Calculated properties

With rev-vdW-DF2, we obtain for a bilayer of WSiGeN4 (N-Si-N-W-N-Ge-N from the bottom) in AbBcBbA BaAcAaB stacking (site order: bottom to top, uppercase = anion) (remark: not checked against measurements) an interlayer spacing between the facing atomic planes of 2.843 Å, an electrostatic potential step (vacuum above minus below) of -1079.2 mV, an interlayer shear mode of rigid layers of 19.4 cm-1 and an interlayer breathing mode of rigid layers of 26.9 cm-1.
With DLPNO-CCSD(T)/CBS//B3LYP-D4 plus ωB97M-V/SMD solvation, we obtain for the aqueous cleavage of the Si-O bond of Si(OH)2F-OSi(OH)3 (a cluster model of SiO2) by HF (2 further explicit waters, etchant at 1 mol/L, associative path) (remark: this method missed its lab check) a Gibbs energy of the product complex relative to the separated reactants (25 °C) of 13.1 kJ/mol.
With rev-vdW-DF2, we obtain for the elementary step CH3OH* ⟶ CH3O* + H* on a Ru(0001) surface precovered with 4-isopropyltoluene at 0.6 nm⁻² (1.59 nm² cell, cymene: p-cymene) a O-H distance in the transition state (breaking bond) of 1.42 Å, a magnitude of the transition state's imaginary frequency (rigid slab) of 1161 cm-1, a net Bader charge on the adsorbate in the transition state of -0.38 e and a zero-point correction to the forward barrier of -0.24 eV.
With HISS, we obtain for interstitial H near the β-Ga2O3(010)/a-SiO2 interface (on the a-SiO2 side, 0.6 Å from interface 2, bonds: 1 O at charge +1, 1 Ga at charge -1) (remark: one site in one model; the same calculation in HSE06 missed its lab check) a transition level above valence band of β-Ga2O3 (+1/-1) of 4.68 eV.